First-principles data

Task: estimate the DD-r2SCAN result for the Li_{Hf} defect in baddeleyite-type HfO2 (net spin 1 μB at charge 0 and 0 μB at charge -1) (remark: the host also self-traps holes; such values missed their lab check).
Answer: vertical photoluminescence energy for hole capture at charge -1 0.43 eV and vertical excitation energy from the VBM to the defect level, initial charge state 0 3.58 eV